formula	system	method	length of the new Zr-S bond in the product [Å]
hydroxylated m-ZrO₂(-111) with 4.5 bridging OH/nm²	reaction OH* + BuSH → SBu* + H2O (BuSH = butanethiol), 1.33 nm² supercell	r2SCAN+rVV10	2.70